DFT results

Formula & Symmetry & System & Method & Remark & Lowest stable charge state q$_{min}$ [e] \\
\hline
hafnium(IV) oxide & Pca2$_1$, orthorhombic & $\mathrm{Sr_{Hf}}$-$\mathrm{Zr_{Hf}}$ complex & hybrid DFT (HSE06) & shallow levels aren't counted & -2 \\